Calculated properties

compound & space group & functional & remark & net spin moment [μB/atom] & measured \\
\hline
ScInSnSe$_{4}$ & R3m, No. 160 & vdW-DF3-opt2 & - & 0.00 & - \\
Sc$_{2}$Cu$_{3}$Zn$_{8}$Al$_{6}$ & R$\bar{3}$m, No. 166 & DFT (PBEsol) & - & 0.00 & - \\
CdZn$_{3}$In$_{4}$ & I4/mmm, No. 139 & r²SCAN+rVV10 & - & 0.00 & - \\
MgSnAsP & I2$_{1}$2$_{1}$2$_{1}$, No. 24 & r²SCAN+rVV10 & - & 0.00 & - \\
Ba$_{2}$IrH$_{5}$ & I4mm, No. 107 & r2SCAN meta-GGA & - & 0.00 & - \\
ZnInAlAs$_{2}$Se & Cm, No. 8 & HSE06 hybrid DFT & - & 0.00 & - \\
DyAuAl & Pnma, No. 62 & r2SCAN meta-GGA & 4f moments left out & 0.00 & - \\
Pd$_{3}$B & Pnma, No. 62 & r2SCAN meta-GGA & - & 0.00 & - \\
Mn$_{2}$Sn & P31m, No. 157 & r2SCAN meta-GGA & - & 0.00 & Mn2Sn (P63/mmc): saturation moment per atom 0.9 μB \\
BaCuSi2O6 & I4/mmm & r²SCAN+U & - & 0.00 & - \\
La$_{5}$Pd$_{4}$S & Immm, No. 71 & DFT (PBEsol) & - & 0.00 & - \\
GdTaO$_{3}$ & Ima2, No. 46 & r2SCAN meta-GGA & - & 0.00 & - \\
Mn$_{3}$Al$_{4}$Si$_{2}$C$_{2}$ & C2/c, No. 15 & r2SCAN meta-GGA & - & 0.00 & - \\
BeCd$_{2}$ZnAs$_{8}$ & P1, No. 1 & r²SCAN+rVV10 & - & 0.00 & - \\
CdO$_{2}$ & P4$_{2}$/mnm, No. 136 & r2SCAN meta-GGA & - & 0.00 & - \\
Y3CuH4 & P4/mmm & MS2 & - & 0.00 & - \\
WC-type VN & P$\bar{6}$m2, No. 187 & r2SCAN meta-GGA & - & 0.00 & - \\
VRuIr$_{6}$ & P4$_{3}$32, No. 212 & r2SCAN meta-GGA & - & 0.00 & - \\
Sb2S3 & Pnma & HSE06+D3 & - & 0.00 & - \\
LiLuMg$_{18}$Se$_{16}$S$_{4}$ & P4/m, No. 83 & r²SCAN+rVV10 & - & 0.00 & - \\
LiSi3As3 & Pbam & r²SCAN+rVV10 & - & 0.00 & - \\
Zn2GeSe4 & I-42m & r2SCAN meta-GGA & - & 0.00 & - \\
NaCaSnBrCl$_{4}$ & Cm, No. 8 & r²SCAN+rVV10 & - & 0.00 & - \\
Li$_{6}$NbTe$_{4}$I$_{3}$ & R3, No. 146 & r2SCAN meta-GGA & - & 0.00 & - \\